DFT results

With r²SCAN+rVV10, we obtain for the etch step (*O)3Si(SH) + H2O(g) → (*O)2Si(OH)(SH) + *OH (H2O breaking the Si-O back bond) on α-cristobalite SiO2(101) surface with 4.9 single silanols/nm² (1.63 nm² supercell) a Si-O distance at the transition state (a bond that the reaction forms) of 1.82 Å, a O-H distance at the transition state (a bond that the reaction forms) of 1.05 Å, an oxygen–hydrogen separation in the transition state for the bond that breaks of 1.44 Å, a silicon–oxygen separation in the transition state for the bond that breaks of 1.85 Å and a transition-state imaginary frequency ν‡ (lower limit) of 246 1/cm.